First-principles data

Within r2SCAN, neutral antisite Zn on the Sn sublattice (Zn_Sn) in hexagonal PtCuZn3Sn2 intermetallic in P63/mmc (42-atom cell) is found to have a mean outward shift of the defect site's first shell of neighbours of -0.086 Å and a largest shift of a host atom of 0.187 Å.
La incorporated on the W sublattice (La_W) in orthorhombic tungsten aluminum oxide WAlO4 in Cmmm (1 in 4) was studied in vdW-DF-C09 (remark: doubtful: it includes the strain energy of another functional's geometry), where its substitution energy equals -1.13 eV.
a (1 0 0)-oriented tetragonal francium lithium magnesium telluride FrLiMgTe2 surface in I-4m2 (6.9 Å film) was studied in PBEsol (remark: doubtful: the cells may differ in a second way, such as a distortion that only some of them made, so their differences needn't come from the stated change), where its electron affinity equals 3.05 eV.
Within HSE06, a (1 0 0)-oriented tetragonal BeTl2SiTe4 surface in I-42m (12.5 Å film) is found to have a surface energy of 0.14 J/m2.
a (11-20)-oriented rhombohedral zinc indium oxide Zn2In2O5 surface in R3m (3.4 Å film) was studied in HSE06, where its electron affinity equals 4.13 eV.
a (0 1 0)-oriented orthorhombic lithium ozonide surface in Imm2 (12.4 Å film) was studied in HSE06, where its work function equals 6.74 eV.
A neutral H interstitial in CaY2Ag6 in P6/mmm (27-atom cell, from the pure elements) was studied in HSE06 (remark: doubtful: it includes the strain energy of another functional's geometry), where its formation energy equals -0.15 eV.
Ga incorporated on the B sublattice (Ga_B) (3-fold site) in orthorhombic tantalum manganese boride TaMn2B4 in Immm (1 in 20) was studied in r2SCAN, where its density of states within about 0.4 eV of the Fermi level equals 0.265 states/eV per atom, its spin polarisation near the Fermi level equals -15.29 %, its net spin moment of the cell equals 23.57 μB and its largest spin moment on one atom equals 2.498 μB.
Ag2Te2Se in C2/m was studied in PBEsol, where its shortest distance between two atoms equals 2.722 Å.
Within r2SCAN, Se incorporated on the S sublattice (Se_S) (3-fold site) in monoclinic lanthanum copper sulfide LaCuS2 in P21/c (1 in 16) is found to have a substitution energy of 0.29 eV.
Within PBEsol, Sn substituting for Ga in L12 ScGa3 in Pm-3m (1 in 24) is found to have a substitution energy of 0.53 eV.
Within HSE06, the (110) surface of VPd2Cu in P4/mmm (5.8 Å film) is found to have a density of states within about 0.2 eV of the Fermi level of 0.592 states/eV per atom.